{"compound": "Mn-decorated Σ3 (112)[1-10] coherent twin boundary of bcc Mo", "system": "with 1.37 solute atoms per square nanometre", "method": "DFT-PBEsol", "remark": "the same calculation in r2SCAN missed its lab check", "segregation energy from its most stable site in bulk Mo (negative if bound) (most stable site) [eV]": -0.14}